DFT results

When YSc4 (I4/mmm) is calculated with HSE06, the electronic DOS in a window of about ±0.4 eV centered on the Fermi energy is 1.450 states/eV per atom. We ran PBEsol on neutral He in an interstitial position in Sr4Au5Ge3 (Cm) (36-atom cell) (remark: doubtful: the average over energy may be far from the value at the Fermi level itself, and can even change the other way) and found that its electronic DOS in a window of about ±0.4 eV centered on the Fermi energy is 0.346 states/eV per atom. We ran BLYP on WMoRu5Co (Amm2) and found that its electronic DOS in a window of about ±0.4 eV centered on the Fermi energy is 0.917 states/eV per atom. We ran HSE06 on a neutral Se vacancy (3-fold site) in In5Se8 (I-4m2) (26-atom cell) (remark: doubtful: the average over energy may be far from the value at the Fermi level itself, and can even change the other way) and found that its electronic DOS in a window of about ±0.4 eV centered on the Fermi energy is 0.046 states/eV per atom. We ran HSE06 on a neutral Pt monovacancy (next to 4 Ga and 8 Pt) in NbPt6Ga (P4/mmm) (32-atom cell) and found that its electronic DOS in a window of about ±0.4 eV centered on the Fermi energy is 0.255 states/eV per atom. When In incorporated on the Ga sublattice in Sc4PdAu2Ga (R-3m) (1 in 4) is calculated with r²SCAN, the electronic DOS in a window of about ±0.4 eV centered on the Fermi energy is 0.656 states/eV per atom. When Zn incorporated on the Ga sublattice (site 1 of 3) in La2InGa4Al3 (P-4m2) (1 in 12) is calculated with r²SCAN, the electronic DOS in a window of about ±0.4 eV centered on the Fermi energy is 0.389 states/eV per atom. When Na incorporated on the Ti sublattice in ordered Zr0.5Ti0.5Se2 (P2/m) (25% Na) is calculated with rVV10, the electronic DOS in a window of about ±0.4 eV centered on the Fermi energy is 0.446 states/eV per atom. When a neutral C vacancy (next to 2 Ta, 2 Ti and 2 W) in Ta2WTiC4 (Cmmm) (32-atom cell) is calculated with HSE06, the electronic DOS in a window of about ±0.4 eV centered on the Fermi energy is 0.256 states/eV per atom. We ran PBEsol on Mo substituting for W in WRuB4 (P-6m2) (1 in 4) and found that its electronic DOS in a window of about ±0.4 eV centered on the Fermi energy is 0.305 states/eV per atom. We ran BEEF-vdW on Pt5Ag4 (I4/mmm) and found that its electronic DOS in a window of about ±0.4 eV centered on the Fermi energy is 0.734 states/eV per atom. We ran HSE12 on neutral Y on the Al site (11-fold site) in YRhAl5 (P4/mmm) (56-atom cell) (remark: doubtful) and found that its electronic DOS in a window of about ±0.4 eV centered on the Fermi energy is 0.202 states/eV per atom. When a neutral Mg-on-Sr antisite (8-fold site) in Sr4Mg3Al (P4/mmm) (32-atom cell) is calculated with HSE12, the electronic DOS in a window of about ±0.4 eV centered on the Fermi energy is 0.629 states/eV per atom. We ran PBEsol on Cl incorporated on the Se sublattice in parkerite-type Rh3Bi2Se2 (1 in 8) and found that its electronic DOS in a window of about ±0.4 eV centered on the Fermi energy is 0.471 states/eV per atom. We ran PBEsol on a neutral In monovacancy (site 1 of 5) in In5GaP2Sb4 (Cm) (24-atom cell) (remark: doubtful: it relaxed to a cell whose proportions differ from the given one's by over 8%) and found that its electronic DOS in a window of about ±0.4 eV centered on the Fermi energy is 0.240 states/eV per atom. When MoAl5 (C2/c) is calculated with HISS, the electronic DOS in a window of about ±0.4 eV centered on the Fermi energy is 0.216 states/eV per atom. We ran TASK on Sb incorporated on the P sublattice in MgPt5P (P4/mmm) (1 in 4) and found that its electronic DOS in a window of about ±0.4 eV centered on the Fermi energy is 0.373 states/eV per atom. We ran LDA on C incorporated on the B sublattice in LaMn2BSi2 (P4/mmm) (1 in 4) and found that its electronic DOS in a window of about ±0.4 eV centered on the Fermi energy is 0.644 states/eV per atom, its spin polarization ratio near the Fermi energy is -17.12 %, its total magnetic moment per cell is 5.585 μB and its largest on-site spin moment is 0.987 μB. When Ti substituting for Zr in ZrPdTe4 (P-3m1) (1 in 4) is calculated with rev-vdW-DF2, the electronic DOS in a window of about ±0.4 eV centered on the Fermi energy is 0.519 states/eV per atom. We ran r²SCAN on Fe4Co3Ni (Pmmm) and found that its electronic DOS in a window of about ±0.4 eV centered on the Fermi energy is 0.698 states/eV per atom, its spin polarization ratio near the Fermi energy is -62.19 % and its largest on-site spin moment is 3.035 μB. When V substituting for Co in B2 CoFe (Pm-3m) (1 in 16) is calculated with optPBE-vdW (remark: doubtful), the electronic DOS in a window of about ±0.4 eV centered on the Fermi energy is 0.991 states/eV per atom, the spin polarization ratio near the Fermi energy is -60.54 %, the total magnetic moment per cell is 64.97 μB and the largest on-site spin moment is 2.619 μB. We ran BEEF-vdW on Ba2RhAgN (P4/mmm) and found that its electronic DOS in a window of about ±0.4 eV centered on the Fermi energy is 0.436 states/eV per atom. When V6PdAl (Pm-3) is calculated with HSE12, the electronic DOS in a window of about ±0.4 eV centered on the Fermi energy is 0.664 states/eV per atom. When a neutral N monovacancy in In3NAsSb (Cm) (36-atom cell) is calculated with HSE06, the electronic DOS in a window of about ±0.4 eV centered on the Fermi energy is 0.136 states/eV per atom.